{"compound": "ZrTe2", "space_group": "P-3m1", "system": "+1% biaxial strain in the (0001) plane", "method": "LDA+SOC", "density of electronic states g(E) within roughly 0.2 eV on either side of the Fermi level [states/eV per atom]": 0.344, "Fermi-surface average of v_F [10⁵ m/s]": 4.910}